LAK run on FeCoAl12 [Amm2], neutral Al vacancy (next to 9 Al and 2 Co), 28-atom cell, from the pure elements (remark: doubtful: it includes the strain energy of another functional's geometry) finished: defect formation enthalpy ΔHf = 0.80 eV
r2SCAN meta-GGA run on hexagonal Sr2Zn2Sb2O [P63/mmc], neutral Li interstitial, 42-atom simulation cell, with respect to the elemental phases finished: defect formation enthalpy ΔHf = 0.23 eV
r²SCAN+rVV10 run on Mg2MnI6, neutral Mg vacancy defect in a sheet, 36-atom simulation cell, with respect to the elemental phases (remark: doubtful: it includes the strain energy of another functional's geometry) finished: defect formation enthalpy ΔHf = 4.78 eV
PET-OMat-S (machine-learned potential) run on triclinic Sn5Ge11 [P1], neutral Ge vacancy defect (site 11 of 11), germanium-rich, 48 atoms/cell finished: defect formation enthalpy ΔHf = 0.75 eV
r2SCAN meta-GGA run on tetragonal Fe2CoPt [I-4m2], neutral Fe vacancy defect (site 2 of 2), 36-atom simulation cell, with respect to the elemental phases finished: defect formation enthalpy ΔHf = 1.33 eV
DFT (PBEsol) run on tetragonal tetraberyllium boride [P4/nmm], neutral B-on-Be antisite defect (11-fold site), boron-rich, 40 atoms/cell finished: defect formation enthalpy ΔHf = 1.03 eV
DFT (PBEsol) run on trigonal ZrRh3Zn2 [P-3m1], neutral Rh-on-Zn antisite defect (site 3 of 3), 36-atom simulation cell, with respect to the elemental phases finished: defect formation enthalpy ΔHf = 1.70 eV
DFT (PBEsol) run on Y3Pd2 [R-3], neutral Pd interstitial, 30-atom cell, Y-rich finished: defect formation enthalpy ΔHf = 0.73 eV
PET-OMat-S (machine-learned potential) run on hexagonal Sc2NS [P63/mmc], neutral N-on-S antisite defect, 32-atom simulation cell, with respect to the elemental phases finished: defect formation enthalpy ΔHf = 1.48 eV
r2SCAN meta-GGA run on cubic MnCoPtAl [F-43m], neutral Al-on-Mn antisite defect, 32-atom simulation cell, with respect to the elemental phases finished: defect formation enthalpy ΔHf = -0.48 eV
PET-OMAD-S+D3(BJ) (machine-learned potential) run on Ga8TeSe6S [P3m1], neutral Se vacancy (site 2 of 6), 48-atom cell, from the pure elements finished: defect formation enthalpy ΔHf = 2.80 eV
r²SCAN+D4 run on BaSe2O5 [C2/c], neutral O vacancy (site 1 of 3), 32-atom cell, from the pure elements (remark: doubtful: it includes the strain energy of another functional's geometry) finished: defect formation enthalpy ΔHf = 2.13 eV